When C on B's site next to a vacancy of N in BN (space group F-43m) (charge +1, spin 1/2, about C3v symmetry, nucleus: C with 3 N at 1.47 Å, part of the defect and with the most spin) is calculated with DFT-HSE06, the principal ¹³C hyperfine coupling constant of smallest magnitude is 336 MHz, the ¹³C hyperfine principal value A2 (intermediate in magnitude) is 336 MHz, the ¹³C hyperfine tensor eigenvalue with the largest absolute value is 526 MHz and the core polarisation term of the ¹³C isotropic HFCC is -68.6 MHz.
When the reaction Ru(CH2CHCHCH2)(PhEt)* → Ru(CH2CHCHCH)(PhEt)* + H* on Ru(0001) precovered with 5.0 O per nm² (1.59 nm² cell, PhEt: ethylbenzene) is calculated with RPBE//rev-vdW-DF2 (remark: a pose with a barely broken bond is lower; an adsorbed state may be short-lived; the reactant is unbound in this method, so this means little), the reaction barrier measured from the adsorbed reactant is 0.56 eV.
When a Ga atom (neighbours O at 1.78, 1.91 and 1.92 Å; H at 1.59 Å; nearest metal Ga at 2.97 Å; 1.59 Å from the defect) at an O vacancy holding one H (charge +1; as H on metal; the missing O was bonded to 4 Ga; nearest metals Ga at 1.9 Å, Ga at 2.2 Å, Ga at 2.3 Å, Ga at 2.5 Å and Ga at 3.3 Å) in amorphous In-Ga oxide (In:Ga = 1:5) is calculated with DFT-r2SCAN (remark: not checked against measurements; a learned potential made the glass; without the cell's charged background, about 0.2 eV higher per unit of positive charge; with the core hole its sign may differ), the ΔEB(Ga 1s, initial state) with respect to the pristine-film Ga average is 0.08 eV and the Ga 1s binding energy shift in the initial-state approximation, relative to the same atom without the defect is -0.11 eV.
When the reaction Al(N(CH3)2)(acac)* → Al(acac)* + N(CH3)2* on Al-terminated Ni2Al3(10-11) (acac: acetylacetonate) is calculated with harmonic transition-state theory on rev-vdW-DF2 (remark: this method missed its lab check on barriers), the log10 kf(200 °C) in s⁻¹ is 6.8, the log10 kf(300 °C) in s⁻¹ is 8.0, the log10 kf(400 °C) in s⁻¹ is 8.9 and the log₁₀(k_−1/s⁻¹), reverse step, per site with θ = 1 for each reacting adsorbate, T = 300 °C is 7.8.
When the Hf_i defect in α-quartz GeO2 (space group P3121) (in the lowest form on its migration path) is calculated with DFT-r2SCAN (remark: a rival form or path lies close; not checked against measurements), the lowest of the three principal elastic dipole components, charge +4, Fermi level pinned to the VBM (positive = lattice dilation) is -6.3 eV, the P2 (principal elastic dipole components ordered P1 ≤ P2 ≤ P3, positive = expansive), q = +4, EF = E_VBM is -1.4 eV and the highest principal component of the elastic dipole tensor, P_max (charge state +4, Fermi level at the valence band maximum, positive for expansion of the host) is 4.4 eV.
When polar orthorhombic (Pca21) Hf0.5Zr0.5O2 with Si on 6.25% of the cation sites and Ce on 6.25% of the cation sites (stress-free, one quasi-random Hf14Zr14Si2Ce2O64 cell) is calculated with r2SCAN+rVV10, the mean Bader net atomic charge on silicon is 3.28 e, the mean Bader net atomic charge on hafnium is 2.73 e, the mean Bader net atomic charge on zirconium is 2.69 e, the mean Bader net atomic charge on cerium is 2.42 e and the mean Bader net atomic charge on oxygen is -1.36 e.
When Ag at the Σ11(332)[1-10] STGB in bcc Mo (substituting for Mo, 4.3 solute atoms per nm²) is calculated with LAK + Landauer transport (remark: the same calculation in r2SCAN missed its lab check on pure metals' clean boundaries; may not be converged), the segregation-induced change in GB specific resistance is 0.32 fΩ m², the specific resistance (resistance × area) is 1.28 fΩ m², the average reflection probability R is 59.6 % and the specific Landauer conductance (per unit area) is 0.4667 ×10¹⁵ S/m².
When the Ge_Al–Ca_Al pair in corundum (Al2O3) (charge -1, spin 1/2, about C3 symmetry, nucleus: Al with 6 O at 1.82 to 1.99 Å, 2.83 Å from the atom with the most spin, mean of 3 alike) is calculated with DFT-HSE06 (remark: this charge is never the stable one), the ²⁷Al CQ is 3.59 MHz, the EFG asymmetry (Vxx − Vyy)/Vzz is 0.54, the Voronoi atomic spin population ρ is -0.001 electrons and the p-orbital spin population in the atom's PAW sphere is -0.001 electrons.
When the reaction Si3H8* → SiH3SiH2* + SiH3* on Si-terminated NiSi2(111) precovered with 15.6 Ni per nm² (1.15 nm² cell) is calculated with r2SCAN+rVV10//rev-vdW-DF2 (remark: the same calculation in rev-vdW-DF2 missed its lab check on clean surfaces' barriers; the barrier may be far too high, as the path may not begin at the reactant's lowest pose; the saddle is mainly another motion than the bond's breaking), the reverse reaction barrier with respect to separately adsorbed products is 2.05 eV and the ETS − E(gas-phase reactant) is -3.17 eV.
When an O atom (neighbours Ga at 1.80 Å (which has 4 O), Ga at 1.89 Å (4 O), Zn at 2.14 Å (5 O)) in In-Ga-Zn oxide (amorphous, 2:3:1 metal atomic ratio) (defect-free, quenched sample 7) is calculated with r2SCAN ΔSCF (remark: not checked against measurements; a learned potential made the glass), the O 1s chemical shift in binding energy, referenced to the average of all O sites in the defect-free film is -0.44 eV.
We ran PBEsol on HSE06 geometries on the Co_Hf defect in hafnium zirconium oxide (HfZrO4) (space group Pc) (polar orthorhombic phase, Hf and Zr in alternate (001) planes, charge 0, spin 5/2, about C1 symmetry, nucleus: Co with 6 O at 1.96 to 2.09 Å, part of the defect and with the most spin) (remark: a lower, rearranged state exists) and found that its Voronoi atomic spin population ρ is 3.045 electrons.
We ran r2SCAN molecular dynamics on a lattice W atom given an initial recoil energy in tungsten selenide (WSe2) (2H polytype, bonded to 6 Se, 150-atom cell at 0 K, at r2SCAN+rVV10's lattice, kicked along [-0.32 1 -0.68 -0.47], 16° from pointing at a bonded neighbour, on a line that passes 0.7 Å from the Se atom 2.4 Å ahead) and found that its peak kinetic energy of any non-PKA atom (27.1 eV recoil) is 13.9 eV, its peak kinetic energy of any non-PKA atom (29.7 eV recoil) is 15.4 eV, its peak kinetic energy of any non-PKA atom (35.7 eV recoil) is 19.0 eV, its peak kinetic energy of any non-PKA atom (39.1 eV recoil) is 21.0 eV and its peak kinetic energy of any non-PKA atom (42.8 eV recoil) is 23.2 eV.